## Ta2W3 (I4/mmm)
HSE06 results
formation energy from the elements: -0.1 eV/atom

## Ba2SrAlO (P4/mmm)
PBEsol results
single-crystal elastic constant C33: 66.86 GPa
single-crystal elastic constant C44: 26.08 GPa
isotropic Poisson ratio (VRH): 0.255
polycrystalline longitudinal sound velocity: 3.880 km s⁻¹
polycrystalline transverse sound velocity: 2.225 km s⁻¹
θD^el: 237.6 K

## ordered Mg0.5Zn0.5O (Pmn2_1)
MACE-MPA-0 (machine-learned potential) results
ΔE relative to the Pm configuration: 1.856 meV per atom

## ordered Hf1.5Ti2.5C2SO (Pm)
PBEsol results
density of electronic states g(E) within roughly 0.4 eV on either side of the Fermi level: 0.383 states/eV per atom

## CdPbS2 (P3m1), at 1 GPa
PBEsol results
me*: 0.38 mₑ

## ordered Hg0.4Mg0.6Se0.8Te0.2 (Imm2)
MACE-MPA-0 (machine-learned potential) results
formation energy from the elements: -0.8 eV/atom

## Hf2OCl5 (I4/mmm), +2% biaxial strain in the (001) plane, other dimensions held
PBEsol results
density of electronic states g(E) within roughly 0.2 eV on either side of the Fermi level: 0.336 states/eV per atom
E_strained − E_unstrained: 10.07 meV per atom
average in-plane stress (tensile positive): 2.947 GPa

## FeInNbRu (F-43m), under biaxial strain of -1.5% in the (001) plane
PBEsol+SOC results
density of electronic states g(E) within roughly 0.2 eV on either side of the Fermi level: 0.265 states/eV per atom
mean Fermi speed: 2.088 10⁵ m/s